Simulation summary

## SrPdAu4 (F-43m)
DFT-r2SCAN results
interband ε2 (3 eV): 11
interband ε2 (5 eV): 4.8

## RhPd3 (No. 221)
DFT-r2SCAN results
interband ε2 (3 eV): 11
interband ε2 (5 eV): 4.8

## Ru2Sb2O7 (No. 227)
DFT-r2SCAN results
bulk over shear modulus: 1.54
longitudinal sound speed: 6.82 km/s
transverse sound speed: 4.03 km/s
mean sound speed: 4.46 km/s
Debye temperature: 587 K
minimum lattice thermal conductivity: 1.6 W/(m K)

## cubic Laves phase LuAl2
DFT-r2SCAN results
nearest neighbours (Al–Al): 2.72 Å
nearest neighbours (Lu–Al): 3.19 Å

## IrPtSn2 (No. 164)
DFT-r2SCAN results
states at the Fermi level: 0.37 per eV per atom

## MnHC2O3 (No. 14)
DFT-r2SCAN results
formation energy: -1.06 eV/atom

## In2AsP (P-4m2)
r2SCAN+rVV10 results
electron mass (in the ab plane): 0.049 m_e
electron mass (along c): 0.050 m_e

## Ba3Bi2Te2S4 (No. 166)
r2SCAN+rVV10 results
hole mass (in the ab plane): 0.82 m_e